DFT results

Within r²SCAN, an interstitial H atom (H_i) in Cu4GdLi in F-43m is found to have an interstitial hydrogen binding energy of 0.17 eV, an effective volume of one added hydrogen atom of 3.3 Å^3 and a change in total magnetization of the cell upon insertion of one H atom of 0.01 Bohr magnetons.